First-principles data

monoclinic RuAs4 [P2_1/c, #14], under biaxial strain of +2% in the (100) plane, other dimensions fixed by PBE → ΔE vs. the undeformed cell 11.28 meV atom⁻¹, mean biaxial stress (tension positive) 4.543 GPa
tetragonal Al2GaInN4 [P-42m, #111], ε_[100] = +1%, uniaxial by PET-OMat-S (machine-learned potential) → ΔE vs. the undeformed cell 0.693 meV atom⁻¹, uniaxial stress σ (positive in tension) 1.755 GPa
tetragonal aluminum orthotantalate [I-4m2, #119], -3% (001) biaxial strain by PET-MAD-S 1.6 (machine-learned potential) → ΔE vs. the undeformed cell 25.61 meV atom⁻¹, mean biaxial stress (tension positive) -11.99 GPa
rhombohedral ordered GaTe0.5Se0.5 [R3m, #160], -2.25% (0001) biaxial strain by PBEsol+D3 → ΔE vs. the undeformed cell 8.620 meV atom⁻¹, mean biaxial stress (tension positive) -2.357 GPa
tetragonal ordered Hf0.5Zr0.5O2 [P-4m2, #115], ε_[110] = -1.6%, uniaxial by PET-OMat-S+D3(BJ) (machine-learned potential) → ΔE vs. the undeformed cell 3.871 meV atom⁻¹, uniaxial stress σ (positive in tension) -6.910 GPa
VC [P-6m2], +2% biaxial strain in the (0001) plane by MACE-MPA-0 (machine-learned potential) → ΔE vs. the undeformed cell 11.81 meV atom⁻¹, mean biaxial stress (tension positive) 9.867 GPa
rutile (titanium(IV) oxide), +1.5% shear, axes [100] and [001] by LDA → ΔE vs. the undeformed cell 0.878 meV atom⁻¹, τ_shear 1.855 GPa
SnGeSi2O8 [P2/m], -0.75% biaxial strain in the (001) plane by rigid-ion Morse (force field) → ΔE vs. the undeformed cell 1.623 meV atom⁻¹, mean biaxial stress (tension positive) -3.631 GPa
PbSnSeTe [R3m], -1.2% biaxial strain in the (0001) plane by LDA → ΔE vs. the undeformed cell 1.993 meV atom⁻¹, mean biaxial stress (tension positive) -0.978 GPa
tetragonal Y3Si6N11 [P4bm, #100], ε_[001] = -1%, uniaxial by MACE-MPA-0+D3(BJ) (machine-learned potential) → ΔE vs. the undeformed cell 1.062 meV atom⁻¹, uniaxial stress σ (positive in tension) -2.914 GPa
rhombohedral RuV2CoO6 [R3, #146], +1% (0001) biaxial strain by MACE-MPA-0 (machine-learned potential) → ΔE vs. the undeformed cell 1.294 meV atom⁻¹, mean biaxial stress (tension positive) 1.931 GPa
tetragonal NiMo [P4/mmm, #123], under biaxial strain of +1.6% in the (001) plane, other dimensions fixed by MACE-MPA-0 (machine-learned potential) → ΔE vs. the undeformed cell 10.45 meV atom⁻¹, mean biaxial stress (tension positive) 7.588 GPa
monoclinic SnSi2Ge3 [Cc, #9], +1.5% (001) biaxial strain by PET-MAD-S 1.6 (machine-learned potential) → ΔE vs. the undeformed cell 4.961 meV atom⁻¹, mean biaxial stress (tension positive) 2.164 GPa
rocksalt indium mononitride, +1.5% shear, axes [110] and [001] by SCAN → ΔE vs. the undeformed cell 1.123 meV atom⁻¹, τ_shear 1.883 GPa
layered lithium nickel dioxide [R-3m, #166], +1.6% (0001) biaxial strain by PET-OMat-S (machine-learned potential) → ΔE vs. the undeformed cell 3.834 meV atom⁻¹, mean biaxial stress (tension positive) 4.275 GPa
rhombohedral W3Ta4ZrC8 [R3m, #160], -2.4% (0001) biaxial strain by PBEsol (remark: doubtful) → ΔE vs. the undeformed cell 22.74 meV atom⁻¹
SnZnSi2O6 [C2/c], +2.25% biaxial strain in the (100) plane by CHGNet 0.3.0 (machine-learned potential) → ΔE vs. the undeformed cell 3.403 meV atom⁻¹, mean biaxial stress (tension positive) 1.704 GPa
monoclinic ordered Ge0.5Si2.5N4 [Pm, #6], under uniaxial strain of -2.25% in the [001] direction, other dimensions fixed by PET-MAD-S 1.6 (machine-learned potential) → ΔE vs. the undeformed cell 6.644 meV atom⁻¹, uniaxial stress σ (positive in tension) -8.919 GPa
tetragonal Mn2LaNaO6 [P4/mmm, #123], ε_[110] = +0.8%, uniaxial by MACE-MPA-0 (machine-learned potential) (remark: not the ground state) → ΔE vs. the undeformed cell 0.496 meV atom⁻¹, uniaxial stress σ (positive in tension) 1.735 GPa
rhombohedral ordered In0.2Al0.8N [R-3m, #166], under biaxial strain of -2.25% in the (0001) plane, other dimensions fixed by SevenNet-l3i5 (machine-learned potential) → ΔE vs. the undeformed cell 19.54 meV atom⁻¹, mean biaxial stress (tension positive) -15.68 GPa
cadmium(II) telluride, ε_[001] = +1%, uniaxial by LDA → ΔE vs. the undeformed cell 0.036 meV atom⁻¹, uniaxial stress σ (positive in tension) 0.286 GPa
triclinic Pt2ZnCdF12 [P-1, #2], -4.5% (001) biaxial strain by SevenNet-0+D3(BJ) (machine-learned potential) → ΔE vs. the undeformed cell 7.623 meV atom⁻¹, mean biaxial stress (tension positive) -2.002 GPa
triclinic scandium orthotantalate [P-1, #2], ε_[100] = +0.5%, uniaxial by SevenNet-l3i5 (machine-learned potential) → ΔE vs. the undeformed cell 0.184 meV atom⁻¹, uniaxial stress σ (positive in tension) 1.057 GPa
trigonal Ba3Si6N4O9 [P3, #143], -3% (0001) biaxial strain by SevenNet-l3i5 (machine-learned potential) → ΔE vs. the undeformed cell 17.72 meV atom⁻¹, mean biaxial stress (tension positive) -6.469 GPa
monoclinic Sn2NiCu5 [Pm, #6], ε_[001] = +1.6%, uniaxial by PET-OMat-S (machine-learned potential) → ΔE vs. the undeformed cell 1.095 meV atom⁻¹, uniaxial stress σ (positive in tension) 1.474 GPa
orthorhombic ordered NiGe0.5Si0.5 [Pmm2, #25], ε_[100] = +1.5%, uniaxial by MACE-MPA-0 (machine-learned potential) (remark: doubtful) → ΔE vs. the undeformed cell 0.400 meV atom⁻¹, uniaxial stress σ (positive in tension) 0.706 GPa
cubic AlMn2Nb [Fm-3m, #225], under biaxial strain of +1% in the (001) plane, other dimensions fixed by SevenNet-0 (machine-learned potential) → ΔE vs. the undeformed cell 3.765 meV atom⁻¹, mean biaxial stress (tension positive) 4.031 GPa
trigonal ordered WSe1.75Te0.25 [P3m1, #156], under biaxial strain of +3% in the (0001) plane, other dimensions fixed by SevenNet-0+D3(BJ) (machine-learned potential) → ΔE vs. the undeformed cell 25.30 meV atom⁻¹, mean biaxial stress (tension positive) 6.103 GPa
CaCo2Zn9 [P6/mmm], -1.2% biaxial strain in the (0001) plane by PBEsol → ΔE vs. the undeformed cell 2.310 meV atom⁻¹, mean biaxial stress (tension positive) -1.878 GPa
tetragonal ordered W0.75Mo0.25O3 [I4mm, #107], -2.4% (001) biaxial strain by PBEsol → ΔE vs. the undeformed cell 22.37 meV atom⁻¹, mean biaxial stress (tension positive) -10.19 GPa
tetragonal ordered AlP0.75As0.25 [P-4m2, #115], under biaxial strain of +2.25% in the (001) plane, other dimensions fixed by PET-OMat-S+D3(BJ) (machine-learned potential) → ΔE vs. the undeformed cell 11.95 meV atom⁻¹, mean biaxial stress (tension positive) 3.893 GPa
thallium monoiodide, 2D sheet, +6% in-plane biaxial strain by r2SCAN+rVV10 → ΔE vs. the undeformed cell 33.75 meV atom⁻¹, average in-plane stress (tensile positive) 1.270 N/m